First-principles data

## CoNi3Rh2 (C2/m)
r2SCAN results
magnetization: 1.00 T
spin polarisation P(E_F): -61 %

## Cl5FRb2Si (I4mm)
r2SCAN+rVV10 results
shortest Si–F distance: 1.65 Å
shortest Si–Cl distance: 2.22 Å
shortest Rb–Cl distance: 3.39 Å